r2SCAN gives orthorhombic C2 O1 Y4 (Imma, #74) a plasma frequency of 1.79 eV, a r.m.s. Fermi speed of 3.13 ×10⁵ m/s, a product of electrical resistivity ρ and carrier mean free path λ of 50.9 ×10⁻¹⁶ Ω m², an ω_p,min of 1.48 eV, an ω_p,max of 2.14 eV and a resistivity–mean free path product along the best axis of 34.6 ×10⁻¹⁶ Ω m².
r2SCAN gives orthorhombic lanthanum copper oxide (La3CuO) (Cmcm, #63) a plasma frequency of 1.97 eV, a r.m.s. Fermi speed of 2.42 ×10⁵ m/s, a product of electrical resistivity ρ and carrier mean free path λ of 33.7 ×10⁻¹⁶ Ω m², an ω_p,min of 1.62 eV, an ω_p,max of 2.32 eV and a resistivity–mean free path product along the best axis of 24.4 ×10⁻¹⁶ Ω m².
r²SCAN+rVV10 gives Ba3PtN (P21/m) a plasma frequency of 0.49 eV, a r.m.s. Fermi speed of 1.96 ×10⁵ m/s, a product of electrical resistivity ρ and carrier mean free path λ of 449 ×10⁻¹⁶ Ω m², an ω_p,min of 0.32 eV, an ω_p,max of 0.68 eV and a resistivity–mean free path product along the best axis of 257 ×10⁻¹⁶ Ω m².
r2SCAN gives Sr8CuIn2 (C2/m) a plasma frequency of 1.24 eV, a r.m.s. Fermi speed of 1.94 ×10⁵ m/s, a product of electrical resistivity ρ and carrier mean free path λ of 68.0 ×10⁻¹⁶ Ω m², an ω_p,min of 0.95 eV, an ω_p,max of 1.46 eV and a resistivity–mean free path product along the best axis of 54.0 ×10⁻¹⁶ Ω m².
r2SCAN predicts that Ba4MgCd (P4/mmm) has a plasma frequency of 2.58 eV, a r.m.s. Fermi speed of 3.95 ×10⁵ m/s, a product of electrical resistivity ρ and carrier mean free path λ of 30.3 ×10⁻¹⁶ Ω m², an ω_p,min of 1.03 eV, an ω_p,max of 3.08 eV and a resistivity–mean free path product along the best axis of 21.8 ×10⁻¹⁶ Ω m².
r2SCAN gives cubic intermetallic TiMn (Fd-3m, #227) a plasma frequency of 3.90 eV, a r.m.s. Fermi speed of 3.24 ×10⁵ m/s, a product of electrical resistivity ρ and carrier mean free path λ of 11.6 ×10⁻¹⁶ Ω m² and a spin polarization P of the electric current of 53 %.
r2SCAN predicts that orthorhombic strontium copper silicide (Sr2CuSi) (Amm2, #38) has a plasma frequency of 2.28 eV, a r.m.s. Fermi speed of 3.49 ×10⁵ m/s, a product of electrical resistivity ρ and carrier mean free path λ of 34.3 ×10⁻¹⁶ Ω m², an ω_p,min of 1.10 eV, an ω_p,max of 3.18 eV and a resistivity–mean free path product along the best axis of 18.5 ×10⁻¹⁶ Ω m².
r2SCAN predicts that tetragonal intermetallic SrCaZn (P4/nmm, #129) has a plasma frequency of 3.28 eV, a r.m.s. Fermi speed of 4.89 ×10⁵ m/s, a product of electrical resistivity ρ and carrier mean free path λ of 25.2 ×10⁻¹⁶ Ω m², an ω_p,min of 2.25 eV, an ω_p,max of 3.68 eV and a resistivity–mean free path product along the best axis of 20.6 ×10⁻¹⁶ Ω m².
r2SCAN predicts that Y4C2P (Cmcm) has a plasma frequency of 0.77 eV, a r.m.s. Fermi speed of 1.89 ×10⁵ m/s, a product of electrical resistivity ρ and carrier mean free path λ of 179 ×10⁻¹⁶ Ω m², an ω_p,min of 0.24 eV, an ω_p,max of 0.95 eV and a resistivity–mean free path product along the best axis of 121 ×10⁻¹⁶ Ω m².
r2SCAN predicts that orthorhombic intermetallic La4NiCu3 (Pmm2, #25) has a plasma frequency of 3.01 eV, a r.m.s. Fermi speed of 3.45 ×10⁵ m/s, a product of electrical resistivity ρ and carrier mean free path λ of 20.4 ×10⁻¹⁶ Ω m², an ω_p,min of 2.14 eV, an ω_p,max of 3.58 eV and a resistivity–mean free path product along the best axis of 14.3 ×10⁻¹⁶ Ω m².
r2SCAN predicts that CaCu5-type LaCo5 (P6/mmm) has a plasma frequency of 4.04 eV, a r.m.s. Fermi speed of 3.45 ×10⁵ m/s, a product of electrical resistivity ρ and carrier mean free path λ of 12.5 ×10⁻¹⁶ Ω m², an ω_p,min of 3.80 eV, an ω_p,max of 4.48 eV and a resistivity–mean free path product along the best axis of 11.5 ×10⁻¹⁶ Ω m².
r²SCAN+rVV10 gives CuPdS4 (P-1) a plasma frequency of 2.12 eV, a r.m.s. Fermi speed of 3.12 ×10⁵ m/s, a product of electrical resistivity ρ and carrier mean free path λ of 35.9 ×10⁻¹⁶ Ω m², an ω_p,min of 1.21 eV, an ω_p,max of 2.76 eV and a resistivity–mean free path product along the best axis of 22.4 ×10⁻¹⁶ Ω m².
r²SCAN+rVV10 predicts that orthorhombic rubidium cerium selenide (RbCe2Se6) (Immm, #71) has a plasma frequency of 0.53 eV, a r.m.s. Fermi speed of 0.66 ×10⁵ m/s, a product of electrical resistivity ρ and carrier mean free path λ of 124 ×10⁻¹⁶ Ω m², an ω_p,min of 0.05 eV, an ω_p,max of 0.90 eV and a resistivity–mean free path product along the best axis of 43.2 ×10⁻¹⁶ Ω m².
r2SCAN predicts that monoclinic intermetallic La2ZnAl2 (C2/m, #12) has a plasma frequency of 2.14 eV, a r.m.s. Fermi speed of 2.97 ×10⁵ m/s, a product of electrical resistivity ρ and carrier mean free path λ of 34.6 ×10⁻¹⁶ Ω m², an ω_p,min of 1.86 eV, an ω_p,max of 2.36 eV and a resistivity–mean free path product along the best axis of 28.0 ×10⁻¹⁶ Ω m².
r²SCAN+rVV10 gives monoclinic intermetallic Sr8PdZn2 (C2/m, #12) a plasma frequency of 1.35 eV, a r.m.s. Fermi speed of 1.99 ×10⁵ m/s, a product of electrical resistivity ρ and carrier mean free path λ of 58.2 ×10⁻¹⁶ Ω m², an ω_p,min of 1.25 eV, an ω_p,max of 1.47 eV and a resistivity–mean free path product along the best axis of 51.1 ×10⁻¹⁶ Ω m².
r2SCAN predicts that orthorhombic intermetallic CrFeRuGa (Imm2, #44) has a plasma frequency of 3.62 eV, a r.m.s. Fermi speed of 3.10 ×10⁵ m/s, a product of electrical resistivity ρ and carrier mean free path λ of 13.5 ×10⁻¹⁶ Ω m², an ω_p,min of 3.44 eV, an ω_p,max of 3.77 eV and a resistivity–mean free path product along the best axis of 11.6 ×10⁻¹⁶ Ω m².
r2SCAN predicts that rhombohedral intermetallic Y2FeAl3 (R-3m, #166) has a plasma frequency of 3.91 eV, a r.m.s. Fermi speed of 4.20 ×10⁵ m/s, a product of electrical resistivity ρ and carrier mean free path λ of 14.9 ×10⁻¹⁶ Ω m², an ω_p,min of 3.80 eV, an ω_p,max of 4.14 eV and a resistivity–mean free path product along the best axis of 13.0 ×10⁻¹⁶ Ω m².
r2SCAN predicts that tetragonal intermetallic Sr6ZnIn (I4/mmm, #139) has a plasma frequency of 2.09 eV, a r.m.s. Fermi speed of 3.77 ×10⁵ m/s, a product of electrical resistivity ρ and carrier mean free path λ of 46.1 ×10⁻¹⁶ Ω m², an ω_p,min of 1.75 eV, an ω_p,max of 2.63 eV and a resistivity–mean free path product along the best axis of 32.8 ×10⁻¹⁶ Ω m².
r²SCAN+rVV10 predicts that LaB (Cmcm) has a plasma frequency of 4.52 eV, a r.m.s. Fermi speed of 4.94 ×10⁵ m/s, a product of electrical resistivity ρ and carrier mean free path λ of 13.0 ×10⁻¹⁶ Ω m², an ω_p,min of 1.97 eV, an ω_p,max of 6.62 eV and a resistivity–mean free path product along the best axis of 6.54 ×10⁻¹⁶ Ω m².
r2SCAN gives monoclinic magnesium niobium selenide (MgNb2Se4) (C2/m, #12) a plasma frequency of 1.47 eV, a r.m.s. Fermi speed of 3.03 ×10⁵ m/s, a product of electrical resistivity ρ and carrier mean free path λ of 73.9 ×10⁻¹⁶ Ω m², an ω_p,min of 1.16 eV, an ω_p,max of 1.80 eV and a resistivity–mean free path product along the best axis of 53.6 ×10⁻¹⁶ Ω m².
r2SCAN gives rhombohedral zirconium carbide (Zr5C4) (R-3m, #166) a plasma frequency of 2.58 eV, a r.m.s. Fermi speed of 3.89 ×10⁵ m/s, a product of electrical resistivity ρ and carrier mean free path λ of 30.8 ×10⁻¹⁶ Ω m², an ω_p,min of 1.32 eV, an ω_p,max of 3.02 eV and a resistivity–mean free path product along the best axis of 23.0 ×10⁻¹⁶ Ω m².
r2SCAN predicts that orthorhombic intermetallic Ba3Sr2Au (Immm, #71) has a plasma frequency of 1.57 eV, a r.m.s. Fermi speed of 2.25 ×10⁵ m/s, a product of electrical resistivity ρ and carrier mean free path λ of 52.2 ×10⁻¹⁶ Ω m², an ω_p,min of 1.41 eV, an ω_p,max of 1.77 eV and a resistivity–mean free path product along the best axis of 49.8 ×10⁻¹⁶ Ω m².
r2SCAN predicts that tetragonal calcium nickel nitride (CaNiN) (P42/mmc, #131) has a plasma frequency of 0.41 eV, a r.m.s. Fermi speed of 1.83 ×10⁵ m/s, a product of electrical resistivity ρ and carrier mean free path λ of 620 ×10⁻¹⁶ Ω m², an ω_p,min of 0.38 eV, an ω_p,max of 0.42 eV and a resistivity–mean free path product along the best axis of 555 ×10⁻¹⁶ Ω m².
r2SCAN gives tetragonal manganese arsenide (Mn3As) (I4/mmm, #139) a plasma frequency of 4.26 eV, a r.m.s. Fermi speed of 4.30 ×10⁵ m/s, a product of electrical resistivity ρ and carrier mean free path λ of 12.6 ×10⁻¹⁶ Ω m², an ω_p,min of 3.94 eV, an ω_p,max of 4.83 eV and a resistivity–mean free path product along the best axis of 11.2 ×10⁻¹⁶ Ω m².